Simulation summary

Q: What does r2SCAN meta-GGA give for the (103) face of tetragonal LiUN2 (I41/amd, no. 141) (Li-terminated, with a half-occupied layer of N and N beneath)?
A: The surface energy γ is 1.08 J m-2.

Q: What does r2SCAN meta-GGA give for the (110) surface of PrSiP3 (Pna21) (ending in half a plane of P over SiP, Pr, Pr, P, SiP (out of SiP2) and P)?
A: The surface energy γ is 0.67 J m-2.

Task: estimate the r2SCAN meta-GGA result for the (20-1) face of monoclinic Sr3Cu2Ga4 (C2/m, no. 12) (terminated by a half-occupied layer of Sr, with Cu beneath).
Answer: surface energy γ 0.88 J m-2

Task: estimate the r2SCAN+rVV10 result for the (11-1) face of monoclinic USb2O6 (C2/m, no. 12) (terminated by 2 O, with O beneath).
Answer: surface energy γ 0.73 J m-2

Q: What does r2SCAN meta-GGA give for the (100) surface of Aurivillius-phase SrBi2Ta2O9 (Cmc21) (ending in half a plane of O over Bi)?
A: The surface energy γ is 0.95 J m-2.

Q: What does r2SCAN meta-GGA give for the (010) face of orthorhombic TaNi3 (Pmmn, no. 59) (terminated by a half-occupied layer of Ni, with TaNi beneath)?
A: The surface energy γ is 2.88 J m-2.

Q: What does r2SCAN meta-GGA give for the (001) face of orthorhombic Zr2Sn (Pnma, no. 62) (Zr-terminated, with Sn beneath)?
A: The surface energy γ is 1.84 J m-2.

Q: What does r2SCAN meta-GGA give for the (0001) surface of MoRu3 (P63/mmc) (ending in MoRu3 over MoRu3)?
A: The surface energy γ is 2.54 J m-2.

Task: estimate the r2SCAN meta-GGA result for the (10-11) face of rhombohedral Ba2Zr7O16 (R-3, no. 148) (Zr-terminated, with O beneath).
Answer: surface energy γ 1.45 J m-2

Task: estimate the r2SCAN meta-GGA result for the (100) face of monoclinic Cu2(AsO4)Cl (P21/m, no. 11) (terminated by a half-occupied layer of Cu, with Cl beneath).
Answer: surface energy γ 0.46 J m-2

Task: estimate the r2SCAN meta-GGA result for the (110) face of orthorhombic ScPdGa2 (Cmcm, no. 63) (Sc-terminated, with Pd beneath).
Answer: surface energy γ 1.61 J m-2

Q: What does r2SCAN meta-GGA give for the (10-1) face of monoclinic Ca4GaNbO8 (P21/c, no. 14) (NbO2-terminated, with Ca beneath)?
A: The surface energy γ is 1.07 J m-2.